Simulation summary

HSE run on cubic SZn, tantalum-on-zinc substitution (Ta_Zn) finished: emission linewidth at 300 K for electron capture by the +2 charge state = 0.34 eV
DD-RSH-CAM run on ordered In0.25Al0.75As in P-43m, chromium-on-aluminum substitution (Cr_Al), an ordered alloy (remark: this method missed its lab check on levels) finished: emission linewidth at 300 K for electron capture by the 0 charge state = 0.25 eV